{"formula": "RbCaSb", "case": "(100) film, about 11 Å thick", "xc": "DFT-PBEsol", "cell parameter a [Å]": 5.327, "b-axis length [Å]": 8.388, "average nearest-neighbor distance [Å]": 3.231, "z_max − z_min of the atomic positions [Å]": 7.848}
{"formula": "MgRuIrGe (magnesium ruthenium iridium germanide)", "sg": "F4̄3m", "case": "Ca on the Mg site, site fraction 1/8", "xc": "TM", "density of electronic states g(E) within roughly 0.4 eV on either side of the Fermi level [states/eV per atom]": 0.459}
{"formula": "intermetallic Rh₈Al(110) surface", "sg": "I4/mmm", "case": "5.7 Å slab", "xc": "r2SCAN+D3(BJ)", "density of electronic states g(E) within roughly 0.2 eV on either side of the Fermi level [states/eV per atom]": 1.380}
{"formula": "intermetallic Co₂PdNi₄", "sg": "R3m", "xc": "SevenNet-l3i5 (machine-learned potential)", "bulk modulus K [GPa]": 247}